| formula | space group | case | observed | theory | remark | result |
|---|---|---|---|---|---|---|
| monoclinic ordered Hf0.5Zr0.5O2 | No. 7 | - | - | LDA | - | length of lattice vector a 5.014 Å; length of lattice vector b 4.998 Å; c 5.196 Å; volumetric mass density 8.510 g cm⁻³; nearest-neighbor distance averaged over all atoms 2.052 Å; conventional unit-cell parameter β 90.16 degrees |
| rock-salt hafnium(III) nitride | - | zirconium dopant on a hafnium site, x_Zr = 12.5% | - | GGA-PBE | - | length of lattice vector a 4.554 Å; mean dopant-site bond length (CN = 6) 2.301 Å; volume change per atom 0.367 % |
| monoclinic ordered Ge0.5Si0.5O2 | No. 4 | - | - | r²SCAN | - | length of lattice vector a 4.951 Å; length of lattice vector b 8.370 Å; c 5.095 Å; volumetric mass density 2.962 g cm⁻³; nearest-neighbor distance averaged over all atoms 1.632 Å; conventional unit-cell parameter β 119.0 degrees |
| hexagonal bismuth tellurium iodide (BiTeI) | No. 186 | - | BiTeI (P3m1): density 6.91 g/cm³ (experimental density) | r2SCAN+D3(BJ) | - | length of lattice vector a 4.361 Å; c 14.07 Å; volumetric mass density 6.641 g cm⁻³; nearest-neighbor distance averaged over all atoms 3.119 Å; average layer spacing d_avg 7.036 Å |
| rhombohedral Al2 Ga1 In1 O6 | No. 146 | - | - | GGA-PBE | - | length of lattice vector a 5.066 Å; c 13.49 Å |
| Ta3TiC4 | P4/mmm | Mg substituting for Ti, 1 in 4 | - | GGA-PBEsol | - | length of lattice vector a 3.127 Å; c 8.828 Å; mean dopant-site bond length (CN = 6) 2.244 Å; volume change per atom 0.521 % |
| monoclinic zinc silicon nitride (ZnSiN2) | No. 8 | gold dopant on a zinc site, with 12.5% gold and +3% equibiaxial strain parallel to (11-20) in the ordered crystal's frame | - | GGA-PBE | - | length of lattice vector a 5.482 Å; length of lattice vector b 3.013 Å; c 5.429 Å; mean dopant-site bond length (CN = 4) 2.206 Å; volume change per atom -0.401 % |
| alpha-quartz beryllium difluoride | - | - | a = 4.75, c = 5.188 Å (quartz type); BeF2 (amorphous, glass): density 1.99 g/cm³ | r²SCAN | - | length of lattice vector a 4.670 Å; c 5.137 Å; volumetric mass density 2.413 g cm⁻³; nearest-neighbor distance averaged over all atoms 1.546 Å; shortest interatomic distance 1.546 Å |
| tetragonal Al3 Co1 | No. 123 | - | - | GGA-PBE | - | length of lattice vector a 2.754 Å; c 7.480 Å |
| manganite (HMnO2) | - | zinc dopant on a manganese site, x_Zn = 25% | - | GGA-PBEsol | not the ground state | length of lattice vector a 5.219 Å; length of lattice vector b 4.926 Å; c 5.227 Å; mean dopant-site bond length (CN = 6) 2.096 Å; volume change per atom -5.526 % |
| Sr2ZrTiO6 | I4/m | - | - | LDA | - | length of lattice vector a 5.552 Å; c 8.016 Å; volumetric mass density 5.514 g cm⁻³; nearest-neighbor distance averaged over all atoms 2.076 Å; shortest interatomic distance 1.940 Å |
| monoclinic As1 Nb3 P2 | No. 5 | silicon dopant on a phosphorus site (site 1 of 3), x_Si = 25% | - | GGA-PBE | - | length of lattice vector a 4.818 Å; length of lattice vector b 11.53 Å; c 7.613 Å; mean dopant-site bond length (CN = 6) 2.600 Å; volume change per atom 1.138 % |